Calculations on Te4ThTl4 (space group C2/m, #12) with r2SCAN+rVV10 yield a b-axis hole effective mass of 0.43 m0, a mh* (17° from a) of 1.0 m0 and a mh* (17° from c*) of 1.6 m0. With r2SCAN, we obtain for NaCmMo2O8 (space group I-4, #82) a mh* (ab plane) of 12 m0 and a hole eff. mass (c direction) of 43 m0. With r2SCAN, we obtain for AsAu3S3 (space group R3c, #161) a mh* (ab plane) of 1.4 m0 and a hole eff. mass (c direction) of 1.4 m0. With r2SCAN+U, we obtain for perovskite CrO3Pu a mh* along a of 3.2 m0, a hole eff. mass (c direction) of 7.8 m0 and a b-axis hole effective mass of 24 m0. Calculations on CrNbO4 (space group P2/c, #13) with r2SCAN+U yield an effective mass of holes at an angle of 2° to [101] of 4.2 m0, a b-axis hole effective mass of 4.6 m0 and an effective mass of holes at an angle of 7° to [10−1] of 10 m0. Calculations on K2ReI2Br4 (space group C2/m) with r2SCAN+rVV10 yield a b-axis hole effective mass of 1.5 m0, a mh* (2° from c) of 1.9 m0 and a hole effective mass at 2 degrees from the direction perpendicular to the bc plane of 10 m0. With r2SCAN, we obtain for Fe4Si3Ti (space group P4/mmm, #123) a mh* (ab plane) of 0.20 m0 and a hole eff. mass (c direction) of 0.86 m0. Calculations on Br2Ga (space group Pnna, #52) with r2SCAN+rVV10 yield a hole eff. mass (c direction) of 1.6 m0, a mh* along a of 3.4 m0 and a b-axis hole effective mass of 7.1 m0. With r2SCAN, we obtain for NaPuF5 (space group P-1) a mh* normal to the bc plane of 5.1 m0 and a mh* (10° from c*) of 22 m0. Calculations on F5NiPdTl (space group Imma, #74) with r2SCAN+U yield a mh* along a of 0.41 m0, a hole eff. mass (c direction) of 10 m0 and a b-axis hole effective mass of 23 m0. With r2SCAN+rVV10, we obtain for NbSe2IBr (space group P-1) a mh* (7° from c) of 0.97 m0, an effective mass of holes at an angle of 28° to [1−10] of 2.4 m0 and a hole effective mass at 8 degrees from the direction perpendicular to the bc plane of 5.9 m0. With r2SCAN+rVV10, we obtain for Hg4MnTe5 (space group I-4, #82) a mh* (ab plane) of 0.81 m0 and a hole eff. mass (c direction) of 0.65 m0. Calculations on F3O2V2 (space group Cc, #9) with r2SCAN+U yield a b-axis hole effective mass of 4.7 m0 and a hole eff. mass (c direction) of 6.0 m0. With r2SCAN, we obtain for trirutile Al2O6Te a mh* (ab plane) of 1.2 m0 and a hole eff. mass (c direction) of 1.8 m0. Calculations on CaFe2O24P6Sb2 (space group R-3, #148) with r2SCAN+U yield a mh* (ab plane) of 37 m0 and a hole eff. mass (c direction) of 38 m0. Calculations on Na3Rh2S6V (space group C2/m, #12) with r2SCAN yield a mh* (11° from a) of 1.6 m0, a b-axis hole effective mass of 2.7 m0 and a mh* (11° from c*) of 7.7 m0. Calculations on C13H13F3O3S (space group Cc, #9) with r2SCAN+rVV10 yield a mh* (2° from a) of 25 m0 and a b-axis hole effective mass of 29 m0. With r2SCAN+rVV10, we obtain for AgInSe2 (space group Pna21, #33) a mh* along a of 0.39 m0, a b-axis hole effective mass of 1.4 m0 and a hole eff. mass (c direction) of 1.6 m0. With r2SCAN, we obtain for Li3RuH7 (space group P42/mnm) a mh* (ab plane) of 12 m0 and a hole eff. mass (c direction) of 26 m0. Calculations on BrCl3V (space group P21/m, #11) with r2SCAN+U+rVV10 yield a b-axis hole effective mass of 3.7 m0, an effective mass of holes at an angle of 11° to [101] of 4.6 m0 and a hole effective mass at 25 degrees from the direction perpendicular to the bc plane of 9.0 m0. With r2SCAN, we obtain for As6Ca5Si2 (space group Pbam, #55) a hole eff. mass (c direction) of 0.17 m0, a b-axis hole effective mass of 2.5 m0 and a mh* along a of 4.2 m0. With r2SCAN+rVV10, we obtain for Br2Cl6Os (space group P21/c, #14) a hole eff. mass (c direction) of 0.87 m0 and a b-axis hole effective mass of 1.1 m0. With r2SCAN, we obtain for distorted antiperovskite AsCa3N a mh* along a of 0.44 m0, a hole eff. mass (c direction) of 0.58 m0 and a b-axis hole effective mass of 0.61 m0. With r2SCAN, we obtain for MnZrS3 (space group P21/m) an effective mass of holes at an angle of 4° to [10−1] of 1.9 m0, an effective mass of holes at an angle of 5° to [101] of 2.0 m0 and a b-axis hole effective mass of 2.1 m0.